First-principles data

tetragonal TiCuBaO$_{4}$ (space group I4mm), at p = 6 GPa; PBEsol; unit cell dimension a 3.677 angstrom; lattice constant c 12.45 angstrom; ρ$_{calc}$ 6.168 g cm⁻³; mean nearest-neighbour distance 2.017 angstrom; minimum first-shell coordination distance d$_{min}$ of Ti 2.008 angstrom; maximum first-shell bond length around titanium 2.008 angstrom
hexagonal Co$_{3}$Ti$_{3}$SiGe$_{2}$ (space group P$\bar{6}$2m); PBE; unit cell dimension a 6.167 angstrom; lattice constant c 3.683 angstrom; ρ$_{calc}$ 6.759 g cm⁻³; mean nearest-neighbour distance 2.448 angstrom